Computed values

When MoOCl3 + NH3 → Mo(NH2)(OH)Cl3 (addition, gas phase) is calculated with ωB97X-D3(BJ), the Hirshfeld charge on Mo in the product is 0.76 e.
We ran transition-state theory on r2SCAN+rVV10 on MoCl5 adsorbed on chlorinated monoclinic HfO2(-111), with 2.3 terminal Cl and 6.9 bridging Cl per nm² (1.31 nm² cell) (remark: not checked against measurements; includes the strain of a crowded layer) and found that its activation energy for molecular desorption from the Arrhenius equation at 250 °C is 0.46 eV, its log10 of the prefactor of molecular desorption in s⁻¹ at 250 °C is 17.2, its log10(k_des/s⁻¹) for molecular desorption at 150 °C is 11.6 and its log10(k_des/s⁻¹) for molecular desorption at 250 °C is 12.7.
We ran B2GP-PLYP-D3(BJ)//ωB97X-D3(BJ) on the gas-phase dissociation BF3(NHMe2) → BF2(NHMe2) + F (remark: not checked against measurements) and found that its bond dissociation energy (BDE) at 0 K is 7.34 eV.
When the reaction O-H* + Ru(EtCp)2 → O-Ru(EtCp)* + EtCpH (Ru(EtCp)2 = bis(ethylcyclopentadienyl)ruthenium) at a full inhibitor layer of trimethoxy(phenyl)silane (bound by SiPh(OMe)3 + H* → SiC8H11O2* + CH4O; 2.1 per nm²), less one molecule per cell, on a-SiO2 (4.1 OH/nm²) (surface cell area 1.45 nm²) is calculated with r2SCAN+rVV10 (remark: one patch of a glass that a learned potential made; the reference layer relaxed to a lower form; the slab has a lower form), the dTS(H–C), reacting atoms is 1.14 Å, the dTS(Ru–O), reacting atoms is 2.86 Å, the dTS(O–H), reacting atoms is 1.73 Å, the d(Ru–C)_TS, shortest of 5 reacting pairs is 2.17 Å and the longest reacting Ru–C distance at the TS (of 5) is 2.43 Å.
We ran r2SCAN+rVV10 on Sc,Ta-codoped polar orthorhombic ZrO2 (Pca2₁) with 12.5% Sc and 12.5% Ta on the cation sites (fully relaxed, one Zr24Sc4Ta4O64 SQS, uniform switching through the tetragonal P4_2/nmc structure) and found that its mean anion displacement between the two polarization states, relative to the cations is 0.569 Å and its effective charge per anion over the polarization reversal path is -1.98 e.
When the electron-induced loss of a singly charged fluorine cation from gas-phase GaOF leaving neutral GaO and 2 free electrons is calculated with r2SCAN-D4//ωB97X-D3(BJ) (remark: not checked against measurements), the thermochemical threshold Eth(0 K) is 22.15 eV.
When the reaction O-H* + Mo(MeCp)(CO)2(NO) → O-Mo(CO)2(NO)* + MeCpH (Mo(MeCp)(CO)2(NO) = dicarbonyl(methylcyclopentadienyl)(nitrosyl)molybdenum) at a full inhibitor layer of (dimethylamino)trimethylsilane (bound by SiMe3(NMe2) + H* → SiC3H9* + C2H7N; 2.7 per nm²) on amorphous Al2O3 with 7.2 OH per nm² (1.11 nm² cell) is calculated with rev-vdW-DF2//r2SCAN+rVV10 (remark: not checked against measurements; from a constrained structure, not a true saddle; one patch of a glass that a learned potential made; the slab has a lower form), the TS energy relative to separated reactants is 1.94 eV, the activation barrier relative to the adsorbed state is 2.59 eV and the change in transition-state energy due to the inhibitor (inhibited − uninhibited, most favorable site on each) is 1.64 eV.
We ran r2SCAN on r2SCAN+rVV10 geometries on the reaction Si-O + H2O → Si-OH + H-O of one molecule with one Si-O bond in amorphous HfSiO4 (at one 1.65 Å bond picked for a low transition state, with the attacked Si bonded to 4 O, and the leaving O to 1 Si and 2 Hf at angles of 102° and 127° to the bond) (remark: barely checked against measurements; a learned potential made the glass; other bonds change too; probably about 0.2 eV too low, to judge by coupled cluster on molecules; the search is unsure in glasses with a metal; the highest of 2 saddles; includes the molecule's move from another atom, where it may react more easily; the attacked bond doesn't fully break; a higher saddle may lie on the way) and found that its activation energy relative to the molecule's lowest-energy state next to the bond is 0.35 eV.
When gaseous AlMe2(SH) (name: dimethyl(sulfanyl)aluminium) is calculated with ωB97M-V//ωB97X-D3(BJ), the contribution of aluminum 3p atomic orbitals to the molecular orbital holding the excess electron in the relaxed anion is 45 %, the contribution of aluminum 3s atomic orbitals to the molecular orbital holding the excess electron in the relaxed anion is 20 %, the contribution of sulfur 3p atomic orbitals to the molecular orbital holding the excess electron in the relaxed anion is 7 %, the contribution of hydrogen 1s atomic orbitals to the molecular orbital holding the excess electron in the relaxed anion is 6 %, the contribution of carbon 2p atomic orbitals to the molecular orbital holding the excess electron in the relaxed anion is 5 % and the contribution from outside the free atoms' occupied shells to the extra electron's orbital in the optimised anion is 15 %.
We ran r2SCAN+rVV10 on ZrCp(NMe2)3 adsorbed on 4H-SiC(0001), with one OH on each top Si atom (adsorbed without dissociation, 1.02/nm²) (remark: an idealized termination) and found that its minimum non-bonding separation of adsorbate N from surface H is 2.41 Å, its largest change in zirconium-carbon bond length on adsorption is -0.048 Å, its largest change in zirconium-nitrogen bond length on adsorption is 0.036 Å and its largest change in carbon-nitrogen bond length on adsorption is 0.010 Å.
When CHCH2CHC* → CCH2CHC* + H* on Ru(0001) is calculated with r2SCAN+rVV10//rev-vdW-DF2 (remark: not checked against measurements), the energy of reaction with all species adsorbed separately is -0.51 eV.
When an O atom (bonded to Mo, and to Si of the surface; one of 2 alike) of intact adsorbed MoO2Cl2 on bare NiSi (010) substrate (Pnma axes, b < a, c) (adsorption density 0.89 nm⁻²) is calculated with r2SCAN on r2SCAN+rVV10 geometries (remark: the thin slab distorts; the surface is metastable, as it has a lower form), the ground-state q_Bader(O) is -1.31 e, the q_Bader(O) with the core hole (hole charge included) is -0.86 e, the Bader electrons gained by the adsorbate upon core-hole creation (overestimates the charge transfer) is 0.71 and the initial-state ΔBE(O 1s) range across like atoms (max − min) is 0.21 eV.
We ran harmonic transition-state theory on RPBE//rev-vdW-DF2 on SiCl3CH3* → SiCl2CH3* + Cl* on Cu(111) (remark: the reactant is unbound in this method, so this means little) and found that its log10(kf/s⁻¹) at 200 °C is -1.9, its log10(kf/s⁻¹) at 300 °C is 0.6 and its log10(kf/s⁻¹) at 400 °C is 2.4.
We ran HSE06//r2SCAN+rVV10 on the reaction H(surface) + 1/2 Cl2(g) → Cl(surface) + 1/2 H2(g) on Si0.5Ge0.5(100)-(2×1), with one H on each dimer atom, after replacing 6.5 H per nm² by Cl (1.23 nm² cell) (remark: r2SCAN+rVV10 missed its lab check on metals; one random arrangement of the alloy) and found that its average ΔE of reaction over the coverage range from zero to the present coverage is -1.48 eV.
We ran PBEsol + transition-state theory with r2SCAN vibrations on AuAl (P21/m) (Al excess of 0.2 at.%, monoclinic cell setting with β = 92°) (remark: the same calculation in r2SCAN missed its lab check on diffusion in compounds; a lower path may exist) and found that its Arrhenius activation energy at 300 °C of the net-transport (not tracer) diffusivity of Al (across (001)) is 1.79 eV, its log10 of the net-transport (not tracer) diffusivity of Al in cm²/s at 100 °C (across (001)) is -27.0, its log10 of the net-transport (not tracer) diffusivity of Al in cm²/s at 300 °C (across (001)) is -19.2 and its log10 of the net-transport (not tracer) diffusivity of Al in cm²/s at 400 °C (across (001)) is -16.6.
We ran PBEsol on non-crystalline Co20Al80 (structure obtained by quenching the liquid) (remark: a learned potential made the glass) and found that its dens. is 3.72 g/cm³.
We ran HSE06 (partly with r2SCAN force constants) + T-matrix on the Fe_{i} defect in diamond cubic Si (defect charge +1, spin magnetic moment 3 μB) (remark: not checked against measurements; leaves out scattering by the defect's spin or reorientation; rough, as its electronic state depends on the k-points) and found that its phonon-scattering resonance frequency f_res is 2.5 THz.
We ran RPBE on Si on the Sc sublattice at the Σ5 (310)[001] symmetric tilt GB of Cu3Au-type Al3Sc (solute coverage of one atom per 1.06 nm²) (remark: not checked against measurements) and found that its ΔW_sep per solute atom (Rice-Wang), solute at the most stable site of either fracture surface, negative for embrittlement is -0.89 eV.
When the Co_{Ga} defect in wurtzite GaN (P63mc) (charge 0, spin 2, about Cs symmetry, nucleus: Ga with 4 N at 1.94 to 1.96 Å, 3.18 Å from the atom with the most spin, mean of 2 alike) is calculated with PBEsol on HSE06 geometries (remark: not a gapped ground state in this method), the ⁶⁹Ga quadrupolar coupling constant CQ is 3.13 MHz and the site spin magnetisation (Voronoi-cell integration) is 0.011 electrons.
We ran HSE06 on polar orthorhombic ZrO2 (space group 29) with cation-site Ba at 9.38% and compensating O vacancies on 4.69% of the O sublattice (zero pressure, one Zr29Ba3O61 SQS) (remark: not checked against measurements; the polar phase is strongly distorted) and found that its ⟨ε∞⟩ is 4.54.
When the gas-phase reaction Zr(CH2SiMe3)Cl3 → ZrCl3 + CH2SiMe3 is calculated with a collision-limit estimate on PBE0-D3(BJ) (remark: not checked against measurements), the log₁₀ of the upper-bound high-pressure-limit rate coefficient in s⁻¹ at 200 °C is -13.8, the log₁₀ of the upper-bound high-pressure-limit rate coefficient in s⁻¹ at 300 °C is -7.9 and the log₁₀ of the upper-bound high-pressure-limit rate coefficient in s⁻¹ at 400 °C is -3.8.
When the band of the rock of CH2 bonded to C and N (mixed with the rock of CH3 bonded to C; rock of CH3 bonded to N; the higher in wavenumber of 2 such; 2 modes per cell) at the reacting site after the step Ge-H* + Hf(NEtMe)4 → Ge-Hf(NEtMe)3* + HNEtMe on Ge(100)-(2×1), with one H on each dimer atom (1.3 nm² cell) is calculated with rev-vdW-DF2 (remark: not checked against measurements; the product may have lower forms), the IIR per cell (E ⊥ surface) is 5.7 km/mol.
When MoO2Cl2(ads) → MoO2Cl(ads) + Cl(ads) on Si-terminated Mo5Si3(110) is calculated with RPBE//rev-vdW-DF2 (remark: this method puts whole depositions too far uphill), the energy of reaction with all species adsorbed separately is -0.85 eV.
When the aqueous cleavage of the Ge-H bond of GeH(GeH3)2-H (a cluster model of germanium) by H2F3⁻ (3 further explicit waters, etchant at 1 mol/L, direct path with no adduct) is calculated with ωB97M-V/SMD//B3LYP-D4 (remark: this method missed its lab check), the relative electronic energy of the pre-reactive complex (separated reactants set to zero) is -25.4 kJ mol⁻¹, the electronic energy of the transition state relative to the separated reactants (Ge-F forms, Ge-H breaks and H transfer) is 79.1 kJ/mol and the electronic energy ΔE of the product complex referenced to the free reactants is -13.9 kJ mol⁻¹.
We ran scalar-relativistic MP2 on a single gas-phase pair of neutral Li and Se atoms (state: lowest found, energy reference: free atoms) (remark: not checked against measurements) and found that its interatomic potential energy U(r) at r = 1.4 Å is 3.632 eV, its interatomic potential energy U(r) at r = 1.5 Å is 1.617 eV, its interatomic potential energy U(r) at r = 1.6 Å is 0.213 eV, its interatomic potential energy U(r) at r = 1.8 Å is -1.560 eV and its interatomic potential energy U(r) at r = 2 Å is -2.508 eV.
We ran PBEsol on In,Nb-codoped polar orthorhombic HfO2 (Pca2₁) with 6.25% In and 6.25% Nb on the cation sites (stress-free boundary conditions, one quasirandom Hf28In2Nb2O64 simulation cell, whole-cell polarization switching that swaps polar and spacer layers) (remark: the same calculation in r2SCAN+rVV10 missed its lab check; real films switch at far lower fields) and found that its theoretical intrinsic coercivity from the steepest slope of the polarization-reversal path, forward is 14.0 MV/cm and its backward-switching intrinsic Ec, from the steepest gradient of the energy–polarization path is 14.1 MV/cm.
We ran HSE06 on r2SCAN geometries on an O atom (bonded to 1 In and 2 Ga; 3.40 Å from the defect) at interstitial H (charge +1; as a hydroxyl; nearest metals In at 2.3 Å, Ga at 2.4 Å, In at 2.5 Å, Ga at 2.6 Å and Ga at 2.9 Å) in amorphous InGaZnO4 (remark: such values missed their lab check; a learned potential made the glass) and found that its nuclear quadrupole coupling constant C_Q of ¹⁷O is 5.34 MHz.
We ran r2SCAN on Fe on Ru's site at the antiphase boundary on (110) in RuAl (Pm-3m) (with a shift of 1/2[1-11], after sliding sideways from the ideal structure) and found that its m_Fe at the fault-plane nearest site is 2.58 μB and its magnetic moment of the iron atom at a site remote from the fault plane is 2.78 μB.
When the reaction Si-O + NH3 → Si-NH2 + H-O of one molecule with one Si-O bond in amorphous Si2N2O (at one 1.67 Å bond picked for a low product, with the attacked Si bonded to 2 O and 2 N, and the leaving O to 2 Si at an angle of 89° to the bond, at the transition state) is calculated with r2SCAN+rVV10 (remark: a learned potential made the glass; a higher saddle may lie on the way), the net Bader charge of the silicon atom under attack is 3.16 e, the net Bader charge on the departing O is -1.58 e, the partial charge (Bader) on the molecule's N is -1.57 e and the Bader charge of the transferred hydrogen is 0.62 e.
When a substrate-free layer, 0.68 nm thick, parallel to the (110) plane of MoSi2 (I4/mmm) (3-atomic-layer slab, ordered N adsorption on the top side at a coverage of 5.6 × 10¹⁴ atoms/cm², conduction along [1-1-1] at 300 K) is calculated with r2SCAN (remark: not checked against measurements), the ballistic conductance normalised to width is 3.80 G₀/nm, the area-specific ballistic conductance G_bal/A is 0.433 ×10¹⁵ S/m², the bulk-normalized ballistic conductance per area is 3.20, the σ/σ_bulk (same constant τ) is 1.98 and the ballistic conductance relative to the clean film along the same crystal direction is 0.764.
When a single O-for-Ni substitution 1.4 Å under the terminating Al plane of NiAl(100) (relaxed O position: off-site) is calculated with RPBE on rescaled rev-vdW-DF2 geometries (remark: the same calculation in rev-vdW-DF2 missed its lab check on pure metals; the clean slab may be magnetic), the formation energy of substitutional O from gaseous H2O, yielding H2 gas and ferromagnetic bulk Ni is -0.70 eV.
When the reaction B-O + HF → B-F + H-O of one molecule with one B-O bond in borosilicate glass with a 4:15 molar ratio of boron to silicon (model composition Si30B8O72) (for cleavage of one typical 1.36 Å bond between the B under attack (bound to 3 O) and the departing O (bound to 1 B and 1 Si, bond angle 125°)) is calculated with r2SCAN on r2SCAN+rVV10 geometries (remark: the same calculation in r2SCAN+rVV10 missed its lab check on reaction energies; the glass is a bond-switching model; the attacked bond doesn't fully break), the reaction energy ΔE referenced to the isolated molecule and the bare glass, negative if favorable is -0.34 eV.